When TbPd6Au in Fm-3m is calculated with r2SCAN, the signed spin polarisation of the current (majority +, minority −) is 0.0 %.
When MnRuAl in Cmmm is calculated with r2SCAN, the signed spin polarisation of the current (majority +, minority −) is 38 %.
We ran r2SCAN on Y3Pt4Si4 in #71 and found that its signed spin polarisation of the current (majority +, minority −) is 0.0 %.
When Sc4Hf3Os5 in #123 is calculated with r2SCAN, the signed spin polarisation of the current (majority +, minority −) is 0.0 %.
We ran r2SCAN on CsIr2P2 in I4/mmm and found that its signed spin polarisation of the current (majority +, minority −) is 0.0 %.
When V2Be3B in #194 is calculated with r2SCAN, the signed spin polarisation of the current (majority +, minority −) is 0.0 %.
When Ta3NiSe in P4/nmm is calculated with r²SCAN+rVV10, the signed spin polarisation of the current (majority +, minority −) is 0.0 %.
We ran r2SCAN on Fe2B7 in #12 and found that its signed spin polarisation of the current (majority +, minority −) is 49 %.
We ran r2SCAN on Zn2AuGaO4 in R3m and found that its signed spin polarisation of the current (majority +, minority −) is 0.0 %.
When LuHfCu3Al in #186 is calculated with r2SCAN, the signed spin polarisation of the current (majority +, minority −) is 0.0 %.
When YNiSi in #62 is calculated with r2SCAN, the signed spin polarisation of the current (majority +, minority −) is 0.0 %.
We ran r2SCAN on Sc6Ta3N7 in #166 and found that its signed spin polarisation of the current (majority +, minority −) is 0.0 %.
When Sc4Ta3N5 in #164 is calculated with r2SCAN, the signed spin polarisation of the current (majority +, minority −) is 0.0 %.
We ran r2SCAN on NbIn7S2 in #187 and found that its signed spin polarisation of the current (majority +, minority −) is 0.0 %.
When ZrRhSn in #189 is calculated with r2SCAN, the signed spin polarisation of the current (majority +, minority −) is 0.0 %.
When CoTiNb2S6 in #182 is calculated with r2SCAN, the signed spin polarisation of the current (majority +, minority −) is 30 %.
When Th5OsAs4 in #129 is calculated with r2SCAN, the signed spin polarisation of the current (majority +, minority −) is 0.0 %.